Calculated properties

When CuCr$_{5}$Se$_{8}$ (F-43m, no. 216) is calculated with M06-SX, the total magnetic moment per atom is 1.07 Bohr magnetons per atom.
When Fe$_{5}$GaZn$_{2}$ (P4/mmm, no. 123) is calculated with PBEsol, the total magnetic moment per atom is 1.38 Bohr magnetons per atom.
When HfMnRhNi (F-43m, no. 216) is calculated with LDA, the total magnetic moment per atom is 1.05 Bohr magnetons per atom.
When GdRhGa (P-62m, no. 189) is calculated with r2SCAN, the total magnetic moment per atom is 2.40 Bohr magnetons per atom.